At the PBE level, Si2N2O [Cmc21] (-3% biaxial strain in the (001) plane, other dimensions held) shows an energy relative to the unstrained cell of 17.57 meV/atom and a mean in-plane stress, positive in tension of -7.864 GPa.